First-principles data

formula	space group	method	remark	result
YPt2Au3	Imm2	r2SCAN meta-GGA	-	DOS near EF (about ±0.2 eV) 0.259 states/eV per atom; Drude plasma energy ħω_p averaged over directions 3.404 eV; ⟨ρλ⟩ (orientational average) 24.61 10⁻¹⁶ Ω m²
ordered Hf0.5Zr0.5Ag	P4mm	TASK	-	DOS near EF (about ±0.2 eV) 0.494 states/eV per atom; mean Fermi speed 4.898 10⁵ m/s
MnGaSn	I4mm	WC	not the ground state	DOS near EF (about ±0.2 eV) 0.693 states/eV per atom; mean Fermi speed 3.320 10⁵ m/s; spin polarization ratio near the Fermi energy -13.32 %; largest atomic spin magnetic moment 1.642 Bohr magnetons
Lu3Zn2Ga	P4/mmm	r2SCAN meta-GGA	-	DOS near EF (about ±0.2 eV) 0.624 states/eV per atom; Drude plasma energy ħω_p averaged over directions 4.310 eV; bare in-plane plasma frequency ωp,ab 4.381 eV; ħω_p,c 4.164 eV; ⟨ρλ⟩ (orientational average) 13.96 10⁻¹⁶ Ω m²; bulk resistivity × MFP, basal plane 13.29 10⁻¹⁶ Ω m²
ordered W0.25Mo0.75N	P3m1	MS0	-	DOS near EF (about ±0.2 eV) 0.643 states/eV per atom
MnMoF6	R-3	PBEsol+SOC	-	DOS near EF (about ±0.2 eV) 0.783 states/eV per atom; largest atomic spin magnetic moment 4.441 Bohr magnetons; maximum absolute m_orb over all atomic sites 0.203 Bohr magnetons
CuAu2Zn	P4/mmm	DFT (PBEsol)	-	DOS near EF (about ±0.2 eV) 0.306 states/eV per atom; polycrystalline shear modulus in the Voigt-Reuss-Hill approximation 30.77 GPa; Hill-averaged Young's modulus 86.69 GPa; elastic constant C11 204.6 GPa; elastic constant C12 121.6 GPa; elastic constant C13 151.4 GPa
Sr2N2H	C2/c	r2SCAN meta-GGA	-	DOS near EF (about ±0.2 eV) 0.350 states/eV per atom